{"formula": "Ge3Si2C", "sg": "P3m1, no. 156", "case": "external pressure of 8 GPa", "xc": "DFT (PBEsol)", "volume per atom [Å³ per atom]": 17}
{"formula": "CoNiGe2Si2", "sg": "R3m, no. 160", "case": "external pressure of 2.5 GPa", "xc": "WC", "density of states within about 0.2 eV of the Fermi energy [states/eV per atom]": 0.213}